Calculated properties

Within DFT (r2SCAN), Sr2NiRuZn6 [R-3m, rhombohedral] is found to have a small-sphere absorption in water over the 400–700 nm range of 20 μm²/μm³ and a small-sphere absorption in water over the 700–1350 nm range of 7.6 μm²/μm³.
Within r2SCAN+rVV10, K2NpPu2S6 [C2/m] is found to have a crystallographic density Dx of 5.23 g cm⁻³.
Ca2Cu3Zn4Al [P-4m2] was studied in DFT (r2SCAN), where its single-crystal elastic constant C11 equals 88.6 GPa, its single-crystal elastic constant C12 equals 43.9 GPa, its single-crystal elastic constant C13 equals 74.0 GPa, its single-crystal elastic constant C33 equals 91.2 GPa, its single-crystal elastic constant C44 equals 30.3 GPa and its single-crystal elastic constant C66 equals 21.7 GPa.
Within r2SCAN+U, Cu3TaNbO8 [P1] is found to have a largest local spin moment inside an integration sphere of 0.71 Bohr magnetons.